{"formula": "C₃₀H₁₆N₉", "sg": "P-1", "case": "pressurized to 2 GPa", "xc": "rVV10", "net spin moment [μ_B/atom]": 0.00}
{"formula": "ScFeCr₂O₆", "sg": "R3", "xc": "MS-PBEl", "remark": "not the ground state", "net spin moment [μ_B/atom]": 1.10}
{"formula": "TaRuCoGa", "sg": "F-43m", "case": "biaxially strained by -2% in the (111) plane", "xc": "OFR2", "net spin moment [μ_B/atom]": 0.25}
{"formula": "V₂Co", "sg": "P-3m1", "xc": "DFT (PBEsol)", "net spin moment [μ_B/atom]": 0.31}